Calculated properties

BiGaZr6 in Pm-3, Ge_Ga defect, substituted fraction x = 1/4
functional: HSE06 hybrid DFT
density of electronic states g(E) within roughly 0.4 eV on either side of the Fermi level: 0.964 states/eV per atom

Fe2MnSi in Fm-3m
functional: MS-B86bl
density of electronic states g(E) within roughly 0.4 eV on either side of the Fermi level: 0.720 states/eV per atom
degree of spin polarisation around EF: 97.64 %
max. atomic spin moment ms: 2.586 Bohr magnetons

MgRhZn in I4mm, Cd substituting for Mg, 1 in 9
functional: DFT-LDA
density of electronic states g(E) within roughly 0.4 eV on either side of the Fermi level: 0.301 states/eV per atom

AlPtY2 in P4/mmm, Y_Al^× defect, supercell size: 32 atoms
functional: r2SCAN+SOC
density of electronic states g(E) within roughly 0.4 eV on either side of the Fermi level: 0.561 states/eV per atom

Ni4Co3W in I4/mmm, Fe_Co defect (next to 4 Co and 8 Ni), substituted fraction x = 1/12
functional: DFT (PBEsol)
density of electronic states g(E) within roughly 0.4 eV on either side of the Fermi level: 1.096 states/eV per atom
degree of spin polarisation around EF: -32.01 %
net spin magnetisation per cell: 18.68 Bohr magnetons
max. atomic spin moment ms: 2.716 Bohr magnetons

SnGe4 in Cm
functional: r2SCAN meta-GGA
density of electronic states g(E) within roughly 0.4 eV on either side of the Fermi level: 0.033 states/eV per atom

In2ZnPt9 in P4/mmm
functional: OFR2
density of electronic states g(E) within roughly 0.4 eV on either side of the Fermi level: 0.727 states/eV per atom

CuCo2Hf3 in P4/mmm, Fe_Cu defect, substituted fraction x = 1/4
functional: BEEF-vdW
density of electronic states g(E) within roughly 0.4 eV on either side of the Fermi level: 0.832 states/eV per atom
degree of spin polarisation around EF: 6.90 %
net spin magnetisation per cell: 6.234 Bohr magnetons
max. atomic spin moment ms: 0.977 Bohr magnetons

Ni8PtCoMn2 in P2/m, V_Ni^× defect (site 4 of 5), supercell size: 24 atoms
functional: r2SCAN meta-GGA
density of electronic states g(E) within roughly 0.4 eV on either side of the Fermi level: 0.812 states/eV per atom
degree of spin polarisation around EF: -53.85 %
net spin magnetisation per cell: 30.09 Bohr magnetons
max. atomic spin moment ms: 3.730 Bohr magnetons

SnFe2ScO6 in R3, Sc_i^× defect, supercell size: 40 atoms
functional: TASK
density of electronic states g(E) within roughly 0.4 eV on either side of the Fermi level: 0.224 states/eV per atom
degree of spin polarisation around EF: 5.12 %
net spin magnetisation per cell: 0.509 Bohr magnetons
max. atomic spin moment ms: 3.828 Bohr magnetons

SiSn in Cm
functional: DFT-LDA
density of electronic states g(E) within roughly 0.4 eV on either side of the Fermi level: 0.077 states/eV per atom

W2TaTi in P-3m1
functional: DFT (PBEsol)
density of electronic states g(E) within roughly 0.4 eV on either side of the Fermi level: 1.014 states/eV per atom

In3Ag8Sr3 in C2/m
functional: DFT-LDA
density of electronic states g(E) within roughly 0.4 eV on either side of the Fermi level: 0.445 states/eV per atom

C15 Cr2Ti
functional: BLYP
density of electronic states g(E) within roughly 0.4 eV on either side of the Fermi level: 0.745 states/eV per atom

Hf2Be17 in R-3m, Zr_Hf defect, substituted fraction x = 1/4
functional: r2SCAN+SOC
density of electronic states g(E) within roughly 0.4 eV on either side of the Fermi level: 0.150 states/eV per atom

W3NbS2Se6 in Imm2, V_S^× defect, supercell size: 24 atoms
functional: HSE06 hybrid DFT
remark: doubtful: the average over energy may be far from the value at the Fermi level itself, and can even change the other way
density of electronic states g(E) within roughly 0.4 eV on either side of the Fermi level: 0.106 states/eV per atom